DFT results

LDA+SOC gives MnPdP (Pmmn) (spins up-down-up-down) (remark: doubtful: it includes the strain energy of another functional's geometry) an E − E(FM start) of 137.7 meV per Mn atom.
PET-OMAD-S (machine-learned potential) gives Al₅Ru₄Ge (Cmmm) a volume of 13.4 Å^3/atom.
PBEsol predicts that Nb₃B₂ (P4/mbm) (uniaxially strained by +2% along [110]) has a volume of 12.5 Å^3/atom.
PBEsol predicts that PbSr₃H₂ (Cmcm) has a formation enthalpy of -0.59 eV/atom.